Computed values

[r2SCAN+rVV10] free-standing ZrO₂ slab (parent phase: tetragonal P42/nmc, orientation: (101), cation layers: 2), indexed with a = 3.6 Å, b = 3.6 Å, c = 5.2 Å, no adsorbates (remark: not checked against measurements): effective coordination number in cation layer 1 (counted from the surface, mean of both faces) = 6.3
[r2SCAN+rVV10] a free-standing (110) film of 6 cation layers cut from tetragonal (P42/nmc) HfO2, indexed on a 3.6 × 3.6 × 5.2 Å cell, with 2 × (O added as a peroxide) on each face per 26 Å² cell (remark: not checked against measurements): effective coordination number in cation layer 1 (counted from the surface, mean of both faces) = 7.6, effective coordination number in cation layer 2 (counted from the surface, mean of both faces) = 6.6, effective coordination number in cation layer 3 (counted from the surface, mean of both faces) = 6.8
[r2SCAN+rVV10] Pca2_1 Hf₀.₅Zr₀.₅O₂ (011) slab in vacuum (8 cation layers), polar axis c, Hf and Zr in alternate planes, at -1.5% biaxial strain, bare, faces named by its polarization as cut (remark: not checked against measurements; the film left that phase as it relaxed, and what it became depends on the search): effective coordination number in cation layer 1 (counted from the polarization's positive face) = 5.7, effective coordination number in cation layer 2 (counted from the polarization's positive face) = 6.6, effective coordination number in cation layer 3 (counted from the polarization's positive face) = 6.4, effective coordination number in cation layer 4 (counted from the polarization's positive face) = 6.5, effective coordination number in cation layer 5 (counted from the polarization's positive face) = 6.5, effective coordination number in cation layer 6 (counted from the polarization's positive face) = 6.5
[r2SCAN+rVV10] freestanding (100)-oriented film of θ-phase Al₂O₃ (C2/m, 8 cation layers thick), indexed with a = 11.8 Å, b = 2.9 Å, c = 5.6 Å, no adsorbates (remark: not checked against measurements): effective coordination number in cation layer 1 (counted from the surface, mean of both faces) = 4.5, effective coordination number in cation layer 2 (counted from the surface, mean of both faces) = 4.9, effective coordination number in cation layer 3 (counted from the surface, mean of both faces) = 4.9, effective coordination number in cation layer 4 (counted from the surface, mean of both faces) = 4.9